Simulation summary

Compound	Symmetry	Case	Theory	Minimum distance between the two hafnium atoms [angstrom]
triclinic Pb₅HfO₈	P1	intermediate defect pair	HSE06 hybrid DFT	3.814